Computed values

Q: What does r²SCAN give for Ca-doped polar orthorhombic Hf₀.₅Zr₀.₅O₂ (Pca2₁) with Ca on 6.25% of cation sites and charge-compensating vacancies on 3.12% of O sites (biaxially strained (0%) (111) film, single Hf₁₅Zr₁₅Ca₂O₆₂ SQS, coherent polarization reversal by exchange of the polar and nonpolar spacer layers) (remark: the same calculation in r2SCAN+rVV10 missed its lab check; real films switch at far lower fields)?
A: The intrinsic coercive field from the path's steepest slope (forward) is 8.3 MV/cm and the intrinsic coercive field from the path's steepest slope (backward) is 3.9 MV/cm.

Q: What does r²SCAN-D4//ωB97X-D3(BJ) give for gaseous MoO2Cl2(thf) (name: dichlorodioxo(tetrahydrofuran)molybdenum) (remark: not checked against measurements)?
A: The vertical ionization energy is 10.00 eV, the adiabatic ionization energy (the cation is in loosely held pieces) is 8.90 eV, the vertical electron affinity is 0.97 eV, the adiabatic electron affinity (the anion is in loosely held pieces) is 2.19 eV and the anion vertical detachment energy (the anion is in loosely held pieces) is 3.02 eV.

Task: estimate the HSE06 on r²SCAN geometries result for an O atom (bonded to 2 In and 1 Ga; 3.75 Å from the defect) at interstitial H (charge -1; as a hydroxyl; nearest metals In at 2.5 Å, In at 2.6 Å, In at 2.8 Å, In at 3.0 Å and In at 3.3 Å) in amorphous In-Ga oxide (In:Ga = 3:1) (remark: such values missed their lab check; a learned potential made the glass; it may ionize in a larger cell; metals trap two of the electrons, and in HSE06 such forms are almost never as stable as charge +1).
Answer: quadrupole coupling C_Q of ¹⁷O 4.18 MHz

Task: estimate the optB86b-vdW result for bilayer α-In₂Se₃-type In₂S₃ with neither fourfold side at the interface, sliding from AbBcA BaCcB to AbBcA CbAaC stacking (under +4% biaxial strain, stacking listed bottom to top, anions in uppercase) (remark: the same calculation in r2SCAN+rVV10 missed its lab check).
Answer: width of a shear domain wall (Frenkel-Kontorova model) 2.70 nm

Q: What does HSE give for interstitial H near the interface of amorphous La2O3 on amorphous HfO2 (0.7 Å into the amorphous La2O3 from interface 1, bonded to 1 O at charge +1, bonded to 1 Hf + 2 La at charge -1) (remark: one site in one model; shallow levels aren't counted; its depth differs with its charge)?
A: The stable charge with the Fermi level at the VBM of amorphous La2O3 is 1 e and the stable charge with the Fermi level at the CBM of amorphous La2O3 is -1 e.

Task: estimate the DD-RSH-CAM result for a Mnᵢ center in Zn₇MgSe₈ (F4̄3m) (ordered phase of the alloy) (remark: a lower state may be missing; less sure for a partly filled d or f shell; this method missed its lab check).
Answer: transition level above valence band (+2/+1) 2.82 eV and transition level below conduction band (+2/+1) 0.38 eV

Task: estimate the PBE0-D3(BJ)//ωB97X-D3(BJ) result for an intermediate of the gas-phase protolysis Pt(acac)2 + (CH3)3CNH2 → Pt((CH3)3CNH)(acac) + Hacac (singlet, whose only reacting bonds are the old H-N and the new Pt-N, off the path; Hacac: acetylacetone (enol), acac: acetylacetonate) (remark: not checked against measurements).
Answer: enthalpy at 298 K relative to the separated reactants -76.3 kJ/mol

Task: estimate the r²SCAN ΔSCF result for an In atom (neighbours O at 2.07, 2.11, 2.12, 2.16 and 2.19 Å; nearest metal Zn at 3.05 Å) in In-Ga-Zn oxide (amorphous, 1:1:4 metal atomic ratio) (non-defective cell, melt-quench realization 5) (remark: not checked against measurements; a learned potential made the glass).
Answer: core-level In 3d binding-energy shift (relative to its element's mean in the defect-free film) -0.14 eV